Within r2SCAN, Ru-capped fcc Rh(100) (thin cap, melt-quenched) (layer of 28 atoms per nm², mean of 2 samples, 116 Å² surface cell) (remark: a learned potential made the layer) is found to have a mean Rh-Ru bond length between added atoms and substrate of 2.70 Å.